Q: What does transition-state theory on r2SCAN+rVV10 give for the reaction Si3H8(g) + H* → SiH3* + Si2H6(g) (exchange with a surface group; the molecule's Si atom gives one of its own H atoms to the leaving group, and takes the surface's) at a surface Si atom on H-covered Si(001)-2×1 (2.36 nm² cell) (remark: not checked against measurements)?
A: The log₁₀ of the first-order rate constant for reaction from the adsorbed state, in s⁻¹, at 800 °C is 4.0 and the log₁₀ of the first-order rate constant for reaction from the adsorbed state, in s⁻¹, at 1000 °C is 5.4.

Task: estimate the transition-state theory on r2SCAN+rVV10 result for the etch step (*O)3Si(CH3) + HF(g) + H2O(g) → (*O)2SiF(CH3) + *OH + H2O(g) (HF breaking the Si-O back bond, with H2O as the proton's relay) on α-cristobalite SiO2(101) with 4.9 single silanols per nm² (1.63 nm² cell) (remark: this method missed its lab check on barriers; the products lie above the transition state).
Answer: base-10 logarithm of the first-order rate constant in s⁻¹ for reaction of the adsorbed reactant at 25 °C -15.5, base-10 logarithm of the first-order rate constant in s⁻¹ for reaction of the adsorbed reactant at 250 °C -3.5 and base-10 logarithm of the first-order rate constant in s⁻¹ for reaction of the adsorbed reactant at 600 °C 2.9

Task: estimate the transition-state theory on r2SCAN+rVV10 result for the reaction F* + H* → HF(g) (recombinative desorption) at two bonded surface atoms (Ge-F and Ge-H) on H-covered Si(110) surface, apart from the reacting sites (1.25 nm² cell) (remark: this method missed its lab check on barriers).
Answer: log10 of the rate coefficient for crossing the barrier, in s⁻¹, at 400 °C -2.3, log10 of the rate coefficient for crossing the barrier, in s⁻¹, at 600 °C 1.3, log10 of the rate coefficient for crossing the barrier, in s⁻¹, at 800 °C 3.5 and log10 of the rate coefficient for crossing the barrier, in s⁻¹, at 1000 °C 5.1